DFT results

crystal, space group, system, theory, result
C2H6N10O2, P-1, at 1.5 GPa, evGW0@r2SCAN, "calculated direct gap E_g,dir 6.033 eV"
monoclinic Hf2Se6Ti, C2/m, +1% uniaxial strain along [010], r2SCAN+D3(BJ), energy relative to the unstrained structure 0.812 meV per atom; tension-positive uniaxial stress 1.172 GPa